First-principles data

r²SCAN run on a-InGaZnO4 at a low density of 5.53 g/cm³, Ga atom (bonded to 4 O; 3.37 Å from the defect) at an O vacancy holding two H (charge +2; as one H on metal and a hydroxyl; the missing O was bonded to 4 In; nearest metals In at 2.3 Å, In at 2.3 Å, In at 2.3 Å, In at 2.6 Å and Ga at 3.6 Å) (remark: such values missed their lab check; a learned potential made the glass) finished: NQCC C_Q for Ga-71 = 19.6 MHz, η (EFG) = 0.36